We ran rev-vdW-DF2 on Sr2PdGa (R3m, No. 160) and found that its mean atomic volume is 33 A^3/atom.
We ran HSEsol on DyAgTe2 (P-421m, No. 113) and found that its mean atomic volume is 28 A^3/atom.
When Nd3ScO6 (R-3, No. 148) is calculated with DFT (r2SCAN), the mean atomic volume is 16 A^3/atom.
We ran DFT (r2SCAN) on CuZn2AlS4 (I-42m, No. 121) and found that its mean atomic volume is 19 A^3/atom.